Simulation summary

Q: What does LDA give for CaTiO3 perovskite ((001) film clamped to the lattice of SrMoO3, space group Pmn21, pseudocubic axes a ≤ b, single domain at 0 K and fixed strain) (remark: the same calculation in r2SCAN+rVV10 missed its lab check; the cell is polar, so this may be a frozen ferroelectric's response; r2SCAN+rVV10 overestimates undoped CaTiO3's permittivity)?
A: The effective dielectric constant perpendicular to the film plane over a ±1 MV/cm field range is 43.0, the change in out-of-plane polarization from 0 to 1 MV/cm is 3.72 μC/cm2 and the stored energy density at an out-of-plane field of 1 MV/cm is 1.85 J/cm³.

Q: What does LDA give for rutile TiO2 with 2 Al for Ti and 1 O vacancy in 8 formula units (lowest arrangement found, (001) film at +1% biaxial strain, space group Cm, the ideal rutile cell's axes a ≤ b, single domain at 0 K and fixed strain) (remark: the same calculation in r2SCAN+rVV10 missed its lab check; undoped rutile TiO2 comes out much too soft)?
A: The effective dielectric constant perpendicular to the film plane over a ±1 MV/cm field range is 69.1, the polarisation response to a 1 MV/cm field normal to the film, in the less polarisable sense is 5.79 μC/cm2 and the ESD (1 MV/cm, field normal to film, stiffer sense) is 2.82 J/cm³.

Q: What does LDA give for a (001) superlattice of rock-salt MgO and BeO (3 and 1 cation planes in turn, stress-free, space group Pmc21, pseudocubic axes a ≤ b, single domain at 0 K and fixed strain) (remark: not checked against measurements; functionals give different space groups; r2SCAN+rVV10 misses the rise in permittivity seen in real (Be,Mg)O films)?
A: The out-of-plane ε_r between E = ±1 MV/cm is 33.9, the induced dipole moment per unit volume perpendicular to the layers at 1 MV/cm is 2.91 μC/cm2 and the stored energy density ∫E dP from 0 to 1 MV/cm normal to the layers is 1.43 J/cm³.

Q: What does r²SCAN+rVV10 with PBEsol's Born charges and ε∞ give for perovskite SrSnO3 ((111) film at 0% biaxial strain, space group Pnma, pseudocubic axes a ≤ b ≤ c, single domain at 0 K and fixed strain) (remark: not checked against measurements)?
A: The effective dielectric constant perpendicular to the film plane over a ±1 MV/cm field range is 16.9, the change in out-of-plane polarization from 0 to 1 MV/cm is 1.40 μC/cm2 and the stored energy density at an out-of-plane field of 1 MV/cm is 0.70 J/cm³.

Q: What does PBEsol give for Ruddlesden-Popper Sr2TiO4 with Ti-site Zr substitution (x = 2/4 per formula unit) (lowest arrangement found, stress-free, space group P21/c, the ideal Ruddlesden-Popper cell's axes a ≤ b, single domain at 0 K and fixed strain) (remark: the same calculation in r2SCAN+rVV10 missed its lab check)?
A: The effective k value along b over ±1 MV/cm is 41.1, the induced polarization ΔP along b at E = 1 MV/cm is 3.55 μC/cm2 and the energy storage density at 1 MV/cm along b is 1.77 J/cm³.

Q: What does LDA give for SrTiO3 perovskite ((111) film clamped to the lattice of SrMoO3, space group P1, pseudocubic axes a ≤ b ≤ c, single domain at 0 K and fixed strain) (remark: the same calculation in r2SCAN+rVV10 missed its lab check; functionals give different space groups; seems to include a switch that may be irreversible; the cell is polar, so this may be a frozen ferroelectric's response; omits the quantum motion that keeps real SrTiO3 non-polar)?
A: The effective dielectric constant perpendicular to the film plane over a ±1 MV/cm field range is 318, the polarisation response to a 1 MV/cm field normal to the film, in the less polarisable sense is 23.53 μC/cm2 and the ESD (1 MV/cm, field normal to film, stiffer sense) is 5.75 J/cm³.

Q: What does r²SCAN+rVV10 with PBEsol's Born charges and ε∞ give for Si-substituted anatase TiO2 (1 Si on Ti sites per 8 formula units) (stress-free, space group P-42m, the ideal anatase cell's axes a ≤ b, single domain at 0 K and fixed strain) (remark: this method missed its lab check)?
A: The effective k value along b over ±1 MV/cm is 42.8, the induced polarization ΔP along b at E = 1 MV/cm is 3.70 μC/cm2 and the energy storage density at 1 MV/cm along b is 1.83 J/cm³.

Q: What does LDA give for a rutile-based superlattice of TiO2 and SiO2 layered parallel to the (100) plane (period of 5 + 1 cation planes, zero-stress cell, P2/m symmetry, axes of the ideal rutile cell, single domain, constant strain, T = 0 K) (remark: the same calculation in r2SCAN+rVV10 missed its lab check; undoped rutile TiO2 comes out much too soft)?
A: The out-of-plane ε_r between E = ±1 MV/cm is 56.7, the induced dipole moment per unit volume perpendicular to the layers at 1 MV/cm is 4.93 μC/cm2 and the stored energy density ∫E dP from 0 to 1 MV/cm normal to the layers is 2.46 J/cm³.

Q: What does LDA give for a rutile-based superlattice of TiO2 and HfO2 layered parallel to the (110) plane (alternating 2 and 1 cation planes, relaxed to zero stress, space group P-1, ideal rutile axes with a ≤ b, single-domain response at constant strain and 0 K) (remark: the same calculation in r2SCAN+rVV10 missed its lab check; the rutile cell can't hold a distortion that may lower it; undoped rutile TiO2 comes out much too soft)?
A: The out-of-plane ε_r between E = ±1 MV/cm is 65.6, the induced dipole moment per unit volume perpendicular to the layers at 1 MV/cm is 5.72 μC/cm2 and the stored energy density ∫E dP from 0 to 1 MV/cm normal to the layers is 2.84 J/cm³.

Task: estimate the LDA result for a (110) superlattice of perovskite SrTiO3 and LaAlO3 (3 and 1 cation planes in turn, stress-free, space group P21/m, pseudocubic axes a ≤ b, single domain at 0 K and fixed strain) (remark: the same calculation in r2SCAN+rVV10 missed its lab check; omits the quantum motion that keeps real SrTiO3 non-polar).
Answer: out-of-plane ε_r between E = ±1 MV/cm 76.5, induced dipole moment per unit volume perpendicular to the layers at 1 MV/cm 6.69 μC/cm2 and stored energy density ∫E dP from 0 to 1 MV/cm normal to the layers 3.31 J/cm³

Task: estimate the PBEsol result for TiO2:Sc (anatase, 3 Sc_Ti and 1 Sc_int in 12 formula units) (lowest-energy configuration found, relaxed to zero stress, space group P1, parent anatase axes with a ≤ b, single domain at 0 K and constant strain) (remark: the same calculation in r2SCAN+rVV10 missed its lab check; seems to include a switch that may be irreversible; the cell is polar, so this may be a frozen ferroelectric's response).
Answer: effective k value along b over ±1 MV/cm 108, electric-field-induced polarisation at 1 MV/cm along the stiffer of +b and −b 4.56 μC/cm2, energy-storage density W at E = 1 MV/cm (E ∥ b, stiffer polarity) 2.19 J/cm³, field-induced polarization at 1 MV/cm along b in the softer sense 14.30 μC/cm2 and b-axis energy storage density (ESD) at 1 MV/cm in the softer sense 3.35 J/cm³

Task: estimate the PBEsol result for the anatase polymorph of TiO2 with 2 O-site vacancies and substitution of 2 Ti by Sr per 8 formula units (stress-free P-1 cell, most stable atomic arrangement found, axes from the ideal anatase lattice (a ≤ b), evaluated for a single domain at 0 K with strain clamped) (remark: the same calculation in r2SCAN+rVV10 missed its lab check; the anatase cell is probably only metastable; the anatase cell is partly reconstructed).
Answer: dielectric constant along c between fields of ±1 MV/cm 16.8, polarization change ΔP along c under an applied field of 1 MV/cm 1.40 μC/cm2 and c-axis energy storage density (ESD) at 1 MV/cm 0.70 J/cm³

Q: What does PBEsol give for perovskite (SrTiO3)_4 containing 1 substitutional Zr at Ti positions (film orientation: (001), biaxial strain: +1%, space group: P1, axes: pseudocubic with a ≤ b, single domain, temperature: 0 K, fixed strain) (remark: the same calculation in r2SCAN+rVV10 missed its lab check; for one orientation of the dopants; the cell is polar, so this may be a frozen ferroelectric's response; omits the quantum motion that keeps real SrTiO3 non-polar)?
A: The effective dielectric constant perpendicular to the film plane over a ±1 MV/cm field range is 56.7, the polarisation response to a 1 MV/cm field normal to the film, in the less polarisable sense is 4.08 μC/cm2 and the ESD (1 MV/cm, field normal to film, stiffer sense) is 1.98 J/cm³.

Task: estimate the LDA result for perovskite CaTiO3 with 2 Hf for Ti in 8 formula units (one quasi-random cell, stress-free, space group P21, pseudocubic axes a ≤ b ≤ c, single domain at 0 K and fixed strain) (remark: the same calculation in r2SCAN+rVV10 missed its lab check; r2SCAN+rVV10 overestimates undoped CaTiO3's permittivity).
Answer: large-signal permittivity along a over ±1 MV/cm 107, polarization change ΔP along a under an applied field of 1 MV/cm 9.36 μC/cm2 and energy stored per unit volume at 1 MV/cm in the a direction 3.68 J/cm³

Task: estimate the r²SCAN+rVV10 with PBEsol's Born charges and ε∞ result for rutile TiO2 with 2 Al for Ti and 2 F for O in 8 formula units (lowest arrangement found, stress-free, space group Cm, the ideal rutile cell's axes a ≤ b, single domain at 0 K and fixed strain) (remark: this method missed its lab check; undoped rutile TiO2 comes out much too soft).
Answer: dielectric constant along c between fields of ±1 MV/cm 64.8, P_ind (1 MV/cm, c axis, stiffer polarity) 5.41 μC/cm2, stored energy density at 1 MV/cm along c (stiffer field polarity) 2.62 J/cm³, induced polarization at 1 MV/cm in the softer direction along the c axis 5.90 μC/cm2 and ESD at 1 MV/cm (along c, softer polarity) 2.96 J/cm³

Task: estimate the r²SCAN+rVV10 with PBEsol's Born charges and ε∞ result for Ruddlesden-Popper Sr3Ti2O7 with Ti-site Sn substitution (x = 2/2 per formula unit) (lowest arrangement found, stress-free, space group P21/m, the ideal Ruddlesden-Popper cell's axes a ≤ b, single domain at 0 K and fixed strain) (remark: this method missed its lab check).
Answer: effective k value along b over ±1 MV/cm 27.6, induced polarization ΔP along b at E = 1 MV/cm 2.36 μC/cm2 and energy storage density at 1 MV/cm along b 1.18 J/cm³

Task: estimate the LDA result for rutile-type TiO2 with 2 substitutional Al on the Ti sublattice and 1 vacancy on the O sublattice per 16-formula-unit cell (lowest arrangement found, (110) film at -2% biaxial strain, space group Fmm2, the ideal rutile cell's axes a ≤ b, single domain at 0 K and fixed strain) (remark: the same calculation in r2SCAN+rVV10 missed its lab check; the rutile cell can't hold a distortion that may lower it; for one orientation of the dopants; the field probably drives it into or near another form; the cell is polar, so this may be a frozen ferroelectric's response; undoped rutile TiO2 comes out much too soft).
Answer: effective dielectric constant perpendicular to the film plane over a ±1 MV/cm field range 163, polarisation response to a 1 MV/cm field normal to the film, in the less polarisable sense 4.10 μC/cm2 and ESD (1 MV/cm, field normal to film, stiffer sense) 1.92 J/cm³

Task: estimate the PBEsol result for CaZrO3 perovskite ((111) layer, -2% equibiaxial strain, P21/c monodomain, pc axes a ≤ b ≤ c, constant-strain conditions at 0 K) (remark: not checked against measurements).
Answer: effective dielectric constant perpendicular to the film plane over a ±1 MV/cm field range 40.5, change in out-of-plane polarization from 0 to 1 MV/cm 3.50 μC/cm2 and stored energy density at an out-of-plane field of 1 MV/cm 1.74 J/cm³

Task: estimate the LDA result for anatase TiO2 with 3 Sc for Ti and 1 interstitial Sc in 16 formula units (lowest arrangement found, stress-free, space group P1, the ideal anatase cell's axes a ≤ b, single domain at 0 K and fixed strain) (remark: the same calculation in r2SCAN+rVV10 missed its lab check; the cell is polar, so this may be a frozen ferroelectric's response).
Answer: large-signal permittivity along a over ±1 MV/cm 71.7, P_ind at 1 MV/cm along the less polarizable of +a and −a 5.95 μC/cm2, capacitive energy density at an a-axis electric field of 1 MV/cm with the stiffer polarity 2.65 J/cm³, induced dipole moment per unit volume along a at 1 MV/cm (softer bias polarity) 6.56 μC/cm2 and energy-storage density W at E = 1 MV/cm (E ∥ a, softer sense) 2.75 J/cm³

Q: What does r²SCAN+rVV10 with PBEsol's Born charges and ε∞ give for a (100) superlattice of rutile TiO2 and SnO2 (2 and 1 cation planes in turn, stress-free, space group Pnn2, the ideal rutile cell's axes, single domain at 0 K and fixed strain) (remark: this method missed its lab check; the rutile cell can't hold a distortion that may lower it; functionals disagree on how polar it is; the cell is polar, so this may be a frozen ferroelectric's response; undoped rutile TiO2 comes out much too soft)?
A: The out-of-plane ε_r between E = ±1 MV/cm is 30.5, the induced dipole moment per unit volume perpendicular to the layers at 1 MV/cm is 2.61 μC/cm2 and the stored energy density ∫E dP from 0 to 1 MV/cm normal to the layers is 1.30 J/cm³.

Q: What does LDA give for perovskite NaTaO3 ((001) film at 0% biaxial strain, space group Pnma, pseudocubic axes a ≤ b, single domain at 0 K and fixed strain) (remark: the same calculation in r2SCAN+rVV10 missed its lab check; the soft mode is very sensitive to the pseudopotentials)?
A: The effective dielectric constant perpendicular to the film plane over a ±1 MV/cm field range is 99.2, the change in out-of-plane polarization from 0 to 1 MV/cm is 8.70 μC/cm2 and the stored energy density at an out-of-plane field of 1 MV/cm is 4.16 J/cm³.

Task: estimate the r²SCAN+rVV10 with PBEsol's Born charges and ε∞ result for a rutile-based superlattice of TiO2 and GeO2 layered parallel to the (101) plane (period of 1 + 1 cation planes, zero-stress cell, P21/c symmetry, axes of the ideal rutile cell, single domain, constant strain, T = 0 K) (remark: this method missed its lab check; undoped rutile TiO2 comes out much too soft).
Answer: out-of-plane ε_r between E = ±1 MV/cm 39.8, induced dipole moment per unit volume perpendicular to the layers at 1 MV/cm 3.43 μC/cm2 and stored energy density ∫E dP from 0 to 1 MV/cm normal to the layers 1.72 J/cm³

Task: estimate the r²SCAN+rVV10 with PBEsol's Born charges and ε∞ result for rutile TiO2 with 1 Sr for Ti and 1 O vacancy in 16 formula units (lowest arrangement found, stress-free, space group Cm, the ideal rutile cell's axes a ≤ b, single domain at 0 K and fixed strain) (remark: this method missed its lab check; the rutile cell is partly reconstructed; the rutile cell can't hold a distortion that may lower it; seems to include a switch that may be irreversible; the cell is polar, so this may be a frozen ferroelectric's response; undoped rutile TiO2 comes out much too soft).
Answer: dielectric constant along c between fields of ±1 MV/cm 196, P_ind (1 MV/cm, c axis, stiffer polarity) 12.44 μC/cm2, stored energy density at 1 MV/cm along c (stiffer field polarity) 5.68 J/cm³, induced polarization at 1 MV/cm in the softer direction along the c axis 22.15 μC/cm2 and ESD at 1 MV/cm (along c, softer polarity) 9.77 J/cm³

Task: estimate the LDA result for anatase TiO2 with 1 Zr for Ti in 16 formula units (stress-free, space group P-4m2, the ideal anatase cell's axes a ≤ b, single domain at 0 K and fixed strain) (remark: the same calculation in r2SCAN+rVV10 missed its lab check).
Answer: effective k value along b over ±1 MV/cm 56.1, induced polarization ΔP along b at E = 1 MV/cm 4.88 μC/cm2 and energy storage density at 1 MV/cm along b 2.42 J/cm³

Q: What does LDA give for a (110) superlattice of rock-salt MgO and BeO (5 and 1 cation planes in turn, stress-free, space group Pm, pseudocubic axes a ≤ b, single domain at 0 K and fixed strain) (remark: not checked against measurements; r2SCAN+rVV10 misses the rise in permittivity seen in real (Be,Mg)O films)?
A: The out-of-plane ε_r between E = ±1 MV/cm is 8.67, the induced dipole moment per unit volume perpendicular to the layers at 1 MV/cm is 0.68 μC/cm2 and the stored energy density ∫E dP from 0 to 1 MV/cm normal to the layers is 0.34 J/cm³.

Q: What does r²SCAN+rVV10 with PBEsol's Born charges and ε∞ give for anatase TiO2 with 2 In for Ti and 1 O vacancy in 16 formula units (lowest arrangement found, stress-free, space group Pm, the ideal anatase cell's axes a ≤ b, single domain at 0 K and fixed strain) (remark: this method missed its lab check)?
A: The effective k value along b over ±1 MV/cm is 62.7, the induced polarization ΔP along b at E = 1 MV/cm is 5.46 μC/cm2 and the energy storage density at 1 MV/cm along b is 2.63 J/cm³.

Q: What does r²SCAN+rVV10 with PBEsol's Born charges and ε∞ give for anatase-phase TiO2 ((101)-oriented film under +0.5% biaxial strain, space group C2/m, axes of the ideal anatase cell, single domain, 0 K, constant strain) (remark: this method missed its lab check)?
A: The effective dielectric constant perpendicular to the film plane over a ±1 MV/cm field range is 51.2, the change in out-of-plane polarization from 0 to 1 MV/cm is 4.44 μC/cm2 and the stored energy density at an out-of-plane field of 1 MV/cm is 2.22 J/cm³.

Task: estimate the PBEsol result for Al/F co-substituted rutile TiO2 (1 Ti-site Al and 1 O-site F per 16 f.u.) (lowest-energy ordering found, stress-free Cm structure, ideal rutile setting with a ≤ b, clamped single-domain response at 0 K) (remark: the same calculation in r2SCAN+rVV10 missed its lab check; seems to include a switch that may be irreversible; the cell is polar, so this may be a frozen ferroelectric's response; undoped rutile TiO2 comes out much too soft).
Answer: dielectric constant along c between fields of ±1 MV/cm 282, P_ind (1 MV/cm, c axis, stiffer polarity) 18.99 μC/cm2, stored energy density at 1 MV/cm along c (stiffer field polarity) 7.73 J/cm³, induced polarization at 1 MV/cm in the softer direction along the c axis 30.78 μC/cm2 and ESD at 1 MV/cm (along c, softer polarity) 9.22 J/cm³

Q: What does PBEsol give for TiO2 in the rutile structure with 4 Ta in place of Ti and 1 vacant Ti site for every 12 formula units (minimum-energy configuration among those tried, relaxed to σ = 0, SG P1, ideal rutile axes a ≤ b, one domain, 0 K, constant strain) (remark: the same calculation in r2SCAN+rVV10 missed its lab check; the rutile cell can't hold a distortion that may lower it; functionals disagree on whether it's polar; seems to include a switch that may be irreversible; the cell is polar, so this may be a frozen ferroelectric's response; undoped rutile TiO2 comes out much too soft)?
A: The dielectric constant along c between fields of ±1 MV/cm is 199, the P_ind (1 MV/cm, c axis, stiffer polarity) is 13.13 μC/cm2, the stored energy density at 1 MV/cm along c (stiffer field polarity) is 4.60 J/cm³, the induced polarization at 1 MV/cm in the softer direction along the c axis is 21.99 μC/cm2 and the ESD at 1 MV/cm (along c, softer polarity) is 4.69 J/cm³.

Task: estimate the PBEsol result for Hf-substituted anatase TiO2 (3 Hf on Ti sites per 8 formula units) (single quasirandom P2 supercell at zero stress, a ≤ b along the ideal anatase axes, single-domain state at 0 K with strain held fixed) (remark: the same calculation in r2SCAN+rVV10 missed its lab check; the cell is polar, so this may be a frozen ferroelectric's response).
Answer: effective k value along b over ±1 MV/cm 76.0, electric-field-induced polarisation at 1 MV/cm along the stiffer of +b and −b 5.18 μC/cm2, energy-storage density W at E = 1 MV/cm (E ∥ b, stiffer polarity) 1.99 J/cm³, field-induced polarization at 1 MV/cm along b in the softer sense 8.11 μC/cm2 and b-axis energy storage density (ESD) at 1 MV/cm in the softer sense 2.52 J/cm³

Task: estimate the r²SCAN+rVV10 with PBEsol's Born charges and ε∞ result for B1 MgO with 2 substitutional Be on the Mg sublattice per 16-formula-unit supercell (one quasi-random cell, (111) film clamped to the lattice of TiN, space group P1, pseudocubic axes a ≤ b ≤ c, single domain at 0 K and fixed strain) (remark: not checked against measurements; r2SCAN+rVV10 misses the rise in permittivity seen in real (Be,Mg)O films).
Answer: effective dielectric constant perpendicular to the film plane over a ±1 MV/cm field range 9.89, change in out-of-plane polarization from 0 to 1 MV/cm 0.79 μC/cm2 and stored energy density at an out-of-plane field of 1 MV/cm 0.39 J/cm³

Q: What does r²SCAN+rVV10 with PBEsol's Born charges and ε∞ give for Ruddlesden-Popper Sr2TiO4 with Ti-site Sn substitution (x = 1/4 per formula unit) (stress-free, space group P4/m, the ideal Ruddlesden-Popper cell's axes a ≤ b, single domain at 0 K and fixed strain) (remark: this method missed its lab check)?
A: The effective k value along b over ±1 MV/cm is 64.2, the induced polarization ΔP along b at E = 1 MV/cm is 5.60 μC/cm2 and the energy storage density at 1 MV/cm along b is 2.58 J/cm³.